* zircon DyVO4: GGA-PBE E_form -3.1 eV/atom